Calculated properties

Crystal & Symmetry & Case & Functional & Remark & Result \\
\hline
gaseous CoCp(CO)(NMe3)⁻ & - & doublet, in loosely held pieces, anion of: carbonyl(cyclopentadienyl)(trimethylamine)cobalt & ωB97X-D3(BJ) & - & d_min(Co–C) 1.687 Å; r(Co-N) 4.397 Å \\
isolated Ir atom dissolved in compacted a-SiO2 & - & Fermi level in the centre of the gap & r2SCAN+rVV10 on r2SCAN geometries & not checked against measurements; the glass is a bond-switching model & ground-state charge state 0.00 e \\
hydroxyl-terminated wurtzite ZnO(0001) with bridging OH at a surface density of 5.6 nm⁻² & - & surface Zn atom (bonded to 3 O, and to O of the adsorbate; 1.3 Å below the adsorbate-free surface's top heavy atom) beside the adsorbed product of the step O-ZnEt* + H2O2 → O-Zn(OEt)* + H2O (earlier: ZnEt2 binds at O-H and loses Et as C2H6), surface concentration Γ = 0.92 nm⁻² & r2SCAN ΔSCF on r2SCAN+rVV10 geometries & its lab check passed, but had no case like this; the slab has an unscreened polarization field; the product may have lower forms & final-state (screening) contribution to the Zn 2p3/2 binding energy shift from the substrate line 0.12 eV \\
In2O3 in the amorphous phase & - & O atom (bonded to 4 In at 2.13 to 2.23 Å), quenched structure 7, no defects & r2SCAN with semicore states & such values missed their lab check; a learned potential made the glass & NQCC C_Q for ¹⁷O 1.20 MHz \\
amorphous In-Ga oxide (In:Ga = 1:2) & - & In atom (with a share of the trapped electrons; neighbours O at 2.13 and 2.17 Å; nearest metal Ga at 2.98 Å; 1.79 Å from the defect) at an O vacancy (charge 0; the missing O was bonded to 2 In and 2 Ga; nearest metals In at 1.8 Å, Ga at 2.1 Å, Ga at 2.1 Å, In at 2.6 Å and Ga at 3.3 Å) & LAK ΔSCF on r2SCAN geometries & not checked against measurements; a learned potential made the glass & core-electron binding energy shift ΔCEBE of In 3d from the In mean in the defect-free film -0.31 eV \\
indium gallium zinc oxide & - & oxygen recoil atom, layered, Ga/Zn-ordered, axes b < a < c, PKA bonded to 1 Ga and 3 In, 182-atom supercell, 0 K, recoil ~3° off [-100], 28° from the closest bond direction, impact parameter 1.1 Å to the In atom 2.0 Å ahead, single trajectory, recoil energy 22.6 eV & r2SCAN & not checked against measurements; may be off, as a trajectory didn't conserve energy well; may depend on the k-points and the cell's size & highest potential energy of any trajectory frame, referenced to the ideal crystal 16.02 eV \\
c-boron nitride & - & nearest-neighbor C_N–Mg_B pair, in the q = 0 charge state & r2SCAN & such values missed their lab check, which had only other elements & initial-state B 1s core-level shift (CLS) in binding energy vs. pristine bulk, mean over 3 atoms 1.9 Å from the defect centre -0.22 eV; initial-state B 1s core-level shift (CLS) in binding energy vs. pristine bulk, mean over 5 atoms 2.8 Å from the defect centre -0.20 eV; initial-state B 1s ΔBE referenced to the defect-free host (1 atom, distance to defect center 3.5 Å, algebraic minimum over 2 nonequivalent sites at that distance) -0.23 eV; B 1s BE(defective) − BE(pristine), initial state only, single atom, higher-valued of 2 kinds of site at 3.5 Å from the defect centre 0.23 eV \\
O vacancy with 2 H atoms added near the interface between orthorhombic HfO2(100) and amorphous SiO2 & - & located 0.7 Å inside the orthorhombic HfO2 layer from interface 1 & HISS & one site in one model; the same calculation in HSE06 missed its lab check & CTL (+2/0) relative to the o-HfO2 VBM 5.01 eV; CTL (0/-1) relative to the o-HfO2 VBM 6.52 eV \\
diamond (carbon) & - & nearest-neighbor B_C–B_C pair, charge -1, spin 1/2, about D3d symmetry, nucleus: C with 4 C at 1.54 to 1.55 Å, 2.85 Å from the atom with the most spin, mean of 6 alike & DD-PBE0 on HSE06 geometries & - & isotropic ¹³C hyperfine coupling constant -1.85 MHz; axial component b of the carbon-13 hyperfine tensor (A∥ = a + 2b) 0.33 MHz; site spin magnetisation (Voronoi-cell integration) -0.001 electrons \\
initially adsorbate-free p(2×2) buckled-dimer Si0.5Ge0.5(100), bearing 9.8 adsorbed H atoms per nm² & - & removal of one surface atom as SiH2(g), 1.23 nm² surface cell & r2SCAN+rVV10 & not checked against measurements; a rebuilt layer, which a real surface needn't reach; an upper bound; one random arrangement of the alloy & energy cost of removal at the easiest site found, with any ligands abstracted from the surface 4.45 eV \\
overall reaction PtF6(g) + 3 SiH4(g) → Pt(s) + 3 SiF2(g) + 6 H2(g) & - & - & RPBE//rev-vdW-DF2 & this method missed its lab check, putting depositions too far uphill & electronic reaction energy ΔEr -11.24 eV; free energy of reaction, ΔGr, at 200 °C and a partial pressure of 1 bar for each gas -14.70 eV; free energy of reaction, ΔGr, at 300 °C and a partial pressure of 1 bar for each gas -15.36 eV; free energy of reaction, ΔGr, at 400 °C and a partial pressure of 1 bar for each gas -16.03 eV \\
As2Se3 glass & - & reaction As-As + HF → As-F + H-As of one molecule with one As-As bond, chosen typical bond 2.52 Å, attacked As 2×Se + 1×As, leaving As 2×Se + 1×As at 93°, 106° to the bond & transition-state theory on r2SCAN+rVV10 & not checked against measurements; a learned potential made the glass; the highest of 3 saddles; a higher saddle may lie on the way; no tunnelling or back reaction & lg A at 25 °C (prefactor A in s⁻¹, incl. ZPVE contribution) 14.4; log10(k/s⁻¹) at 400 °C, with the molecule already next to the bond 2.6; log10(r/s⁻¹) for the per-bond rate r at 400 °C and an equilibrium gas pressure of 1 bar -3.8; lg A at 400 °C (prefactor A in s⁻¹, incl. ZPVE contribution) 13.6; log10(k/s⁻¹) at 900 °C, with the molecule already next to the bond 7.1; log10(r/s⁻¹) for the per-bond rate r at 900 °C and an equilibrium gas pressure of 1 bar 0.6 \\
amorphous Ga-Zn-O with Ga:Zn = 1:2 & - & O atom (bonded to 1 Ga and 3 Zn; 3.58 Å from the defect) at an O vacancy (charge +2; the missing O was bonded to 1 Ga and 3 Zn; nearest metals Ga at 2.1 Å, Zn at 2.4 Å, Zn at 2.4 Å, Zn at 2.6 Å and Zn at 3.3 Å) & LAK on r2SCAN geometries & such values missed their lab check; a learned potential made the glass; includes a lasting rearrangement of the glass & NQCC C_Q for ¹⁷O 2.71 MHz \\
Nb adatom on a freestanding 2H-WS2 monolayer & - & - & HSE06 & a charge is only barely stable & largest stable q (signed) 2 e; minimum stable charge state 0.00 e \\
elemental silicon & - & nearest-neighbor As_Si–S_Si pair, charge 0, spin 1/2, about Cs symmetry, nucleus: Si with 4 Si at 2.35 to 2.36 Å, 3.84 Å from the atom with the most spin, mean of 2 alike & PBEsol on HSE06 geometries & the cell is far too small for this state & site spin magnetisation (Voronoi-cell integration) 0.009 electrons \\
additional silver atom in the amorphous Al2O3 matrix & - & charge 0 e, most stable site in each amorphous cell, cell-averaged & r2SCAN+rVV10 on r2SCAN geometries & not checked against measurements; a learned potential made the glass; the glass settled further in some cells & solution energy with bulk silver as the reference state 2.54 eV; dissolution energy with respect to a free Ag atom -0.64 eV \\
m-hafnium(IV) oxide & - & nearest-neighbor Al_Hf–Y_Hf pair, charge -1, spin 1/2, about C1 symmetry, nucleus: Al with 6 O at 1.85 to 2.16 Å, part of the defect, 1.88 Å from the atom with the most spin & DD-PBE0 on HSE06 geometries & this charge is never the stable one & aluminum-27 nuclear quadrupole coupling eQV_zz/h -3.38 MHz; site spin magnetisation (Voronoi-cell integration) -0.005 electrons \\
gaseous SeCl(NHMe) & - & name: chloro(methylamido)selenium & G0W0@ωB97X-D3(BJ)//ωB97X-D3(BJ) & - & binding energy of occupied level 7, counted from the highest, with levels of like energy grouped 15.3 eV; binding energy of occupied level 8, counted from the highest, with levels of like energy grouped 15.7 eV; binding energy of occupied level 9, counted from the highest, with levels of like energy grouped 17.0 eV \\
m-HfO2(010) with TiN(001) top and bottom electrodes & - & Al on Ti's site (0.4 Å outside the electrode's outer plane; nearest its centre are Al at 0.0 Å, O at 1.8 Å and N at 2.0 Å) in a stack & PBEsol on r2SCAN geometries & atoms' shifts narrowly missed their lab check; one small model of the interface; the stack has a lower, rebuilt form & change in initial-state Ti 2p binding energy caused by the defect at one atom 3.1 Å from its centre -0.01 eV; defect-induced initial-state Ti 2p binding-energy shift averaged over 2 atoms 3.2 Å from the defect center 0.04 eV; change in initial-state Hf 4f binding energy caused by the defect at one atom 3.2 Å from its centre 0.02 eV; defect-induced initial-state Ti 2p binding-energy shift averaged over 2 atoms 3.3 Å from the defect center 0.02 eV; change in initial-state O 1s binding energy caused by the defect at one atom 3.4 Å from its centre 0.01 eV \\
fully OH- and H-capped GaAs(110), with one OH atop each uppermost Ga and one H atop each uppermost As & - & etch step *Ga + *OH + HF(g) + NH3(g) → *Ga-F + H2O(g) + NH3(g) (HF turning OH into H2O, with NH3 as the proton's relay), 1.35 nm² surface cell & HSE06-D3(BJ)//r2SCAN+rVV10 & not checked against measurements; a lower path may exist; the surface is metastable, as it has a lower form & energy barrier from the adsorbed state 0.27 eV; ETS − E_separated reactants -1.03 eV; reverse reaction barrier with the products still adsorbed 0.47 eV; overall activation energy with desorption included, taken as the largest climb from any state to a later one 1.15 eV \\
hexagonal germanium(IV) oxide & - & nearest-neighbor Y_Ge–H_i pair, in the q = 0 charge state & r2SCAN & - & Q_O (Bader, single atom at r = 3.2 Å from the defect centre) -1.27 e; Q_Ge (Bader, single atom at r = 3.2 Å from the defect centre) 2.49 e; Q_O (Bader, single atom at r = 3.5 Å from the defect centre) -1.26 e; Q_Ge (Bader, single atom at r = 3.6 Å from the defect centre) 2.48 e; Q_O (Bader, single atom at r = 3.7 Å from the defect centre) -1.26 e; Q_O (Bader, single atom at r = 3.9 Å from the defect centre) -1.27 e \\
rhombohedral barium metatitanate & R3m, no. 160 & In_Ti center & r2SCAN & - & net atomic charge of In from Bader analysis, defect charge state +1 1.97 e; net atomic charge of In from Bader analysis, defect charge state -1 1.97 e \\
PF3 on SiCl-precovered (8.6 nm⁻²) Ni-terminated δ-Ni2Si(100), b<a<c & - & surface cell area 1.05 nm² & rev-vdW-DF2 & this method missed its lab check on clean surfaces; the layer rearranges into a lower form than its reference; it binds differently on the clean surface & coverage-induced change in adsorption energy from the clean surface (positive if weaker) 1.49 eV \\
Mo(CO)6 adsorbed on bare rutile SnO2(110) & - & coverage 0.78 per nm², intact & RPBE-D3//r2SCAN+rVV10 & not checked against measurements; depends on the slab's thickness & adsorption energy E_ads (negative = exothermic) -0.60 eV \\
amorphous In-Ga-Zn-O (In:Ga:Zn = 2:1:3) & - & hydroxyl's O at interstitial H (charge +1) & r2SCAN with a full core hole & such values missed their lab check; a learned potential made the glass; some sites include a lasting rearrangement of the glass & edge-onset shift of the O K-edge X-ray absorption, same atom with versus without the defect, mean over 5 sites bonded to 1 In, 1 Ga and 1 Zn 1.61 eV; E_onset(defect) − E_onset(defect-free) for the O K edge of the same atom, averaged over the 5 sites bound to 1 In and 2 Zn 1.82 eV; averaged shift in the absorption threshold energy of the O K edge relative to the same atom without the defect, 5 sites bonded to 3 Zn 2.01 eV; average shift in the center of gravity of the O K-edge absorption spectrum relative to the same atom without the defect (29 sites) 0.96 eV; defect-induced shift of the O K-edge XAS centroid for the same atom (lowest of 29 sites) 0.39 eV; O K-edge absorption centroid shift relative to the same atom without the defect, maximum over 29 sites 1.40 eV \\
ordered Ga0.25Al0.75P & P-43m, no. 215 & Pd_Al center, ordered alloy & HSE06 & - & nearest-neighbor Pd-P distance (charge state +1) 2.33 Å; magnitude of the Pd displacement from its lattice site for defect charge +1 0.18 Å; nearest-neighbor Pd-P distance (charge state -1) 2.37 Å; magnitude of the Pd displacement from its lattice site for defect charge -1 0.12 Å \\
the reaction cyclo[CH2CH2CH2CH2CH2CH2CH2CH]* → cyclo[CH2CH2CH2CH2CH2CH2CHCH]* + H* on Al/Cu-terminated θ-CuAl2(101) & - & - & harmonic transition-state theory on optB88-vdW//rev-vdW-DF2 & the same calculation in rev-vdW-DF2 missed its lab check on barriers & log10 of the forward rate coefficient in s⁻¹ at 200 °C 2.1; log10 of the forward rate coefficient in s⁻¹ at 300 °C 4.0; log10 of the forward rate coefficient in s⁻¹ at 400 °C 5.4; log₁₀(k_−1/s⁻¹), reverse step, per site with θ = 1 for each reacting adsorbate, T = 300 °C 6.8 \\
SiGe:Mn (F-43m, N_Mn = 3.7×10²⁰ cm⁻³, 1.56% of Ge sites) & - & ordered alloy, neutral dopants in a periodic supercell, undoped r2SCAN lattice parameters, without SOC & r2SCAN & not checked against measurements; its carriers are neither clearly free nor bound; the valence band edge is ill-defined & shift of the lowest majority-spin VBM-derived level upon doping -0.190 eV; spectral weight (SW) of the lowest-energy majority-spin level arising from VBM splitting 63 %; shift due to doping of the second-lowest majority-spin level arising from the splitting of the valence band maximum (VBM) 0.524 eV; host VBM character of the second-lowest VBM-derived majority-spin level 35 % \\
AlAs (F-43m) with Si on 3.12% of the Al sites (6.8×10²⁰ cm⁻³) & - & periodic array of neutral dopants, at the undoped r2SCAN lattice, no spin-orbit coupling & r2SCAN & not checked against measurements & Fermi level position above the CBM 0.289 eV \\
the reaction Al(Me-amd)Cl2* → Al(Me-amd)Cl* + Cl* on Al/Ru-terminated RuAl(110) & - & Me-amd: N,N'-dimethylacetamidinate & harmonic transition-state theory on rev-vdW-DF2 & this method missed its lab check on barriers & log10 of the forward rate coefficient in s⁻¹ at 200 °C 11.0; log10 of the forward rate coefficient in s⁻¹ at 300 °C 11.2; log10 of the forward rate coefficient in s⁻¹ at 400 °C 11.3; log₁₀(k_−1/s⁻¹), reverse step, per site with θ = 1 for each reacting adsorbate, T = 300 °C 9.7; log10 of the reaction probability per incident gas molecule at 300 °C 0.0 \\
osmium & P63/mmc, no. 194 & Sc dissolved & optB86b-vdW on r2SCAN geometries & the same calculation in r2SCAN missed its lab check on differences between solutes & equilibrium activation energy for diffusion by the vacancy mechanism, relative to its most stable site 5.98 eV \\
niobium subnitride & P-31m, no. 162 & C_i center, most stable configuration, C chemical potential from CH4 (reactant) and H2 (product) & RPBE on rescaled r2SCAN geometries & not checked against measurements; the lowest interstitial has a host atom off its site, which may take a high barrier to reach; in the undisturbed crystal it would dissolve less, bind to vacancies more strongly and perhaps move faster & solution energy E_sol excluding zero-point energy 1.00 eV; solution energy including r2SCAN zero-point energy 0.47 eV \\